Simulation summary

r²SCAN on r²SCAN+rVV10 geometries gives a Cl atom (bonded to 3 La of the surface) of reacted SiCl4 (split into Cl3Si (on La and O) and Cl (on La)) on bare hexagonal La2O3(0001) surface (adsorbed at an areal density of 0.83/nm²) (remark: other products may be lower) a Bader charge of Cl (ground state) of -0.77 e.
r²SCAN on r²SCAN+rVV10 geometries gives a Cl atom (in ClF; bonded to F) of reacted ClF3 (split into ClF2 (on Hf) and F (on Hf)) on amorphous HfO2 with 6.7 F per nm² (coverage 0.84 per nm²) (remark: one small patch, and a learned potential made the glass; the surface is metastable, as it has a lower form; other products may be lower) a Bader charge of Cl (ground state) of 0.37 e.
r²SCAN on r²SCAN+rVV10 geometries predicts that a Cl atom (bonded to Ga of the surface) of reacted Cl2 (split into Cl (on N) and Cl (on Ga)) on bare GaN(10-10) (coverage 1.01 per nm²) (remark: other products may be lower) has a Bader charge of Cl (ground state) of -0.61 e, a Bader charge of Cl (with the core hole, counting its charge) of 0.11 e and an adsorbate's gain of Bader electrons with the core hole (which overstates the charge transfer) of 0.27.
r²SCAN on r²SCAN+rVV10 geometries predicts that a Cl atom (in BCl2; bonded to B, and to Al of the surface) of the adsorbed product of the step BCl3 → BCl2* + Cl* on adsorbate-free Al(111) (adsorbed at an areal density of 0.91/nm²) (remark: the product may have lower forms) has a Bader charge of Cl (ground state) of -0.78 e, a Bader charge of Cl (with the core hole, counting its charge) of -0.14 e and an adsorbate's gain of Bader electrons with the core hole (which overstates the charge transfer) of 0.65.